First-principles data

Q: What does r2SCAN+rVV10 give for NbTiMoTe₆ (space group P3m1, No. 156)?
A: The computed bandgap is 0.00 eV.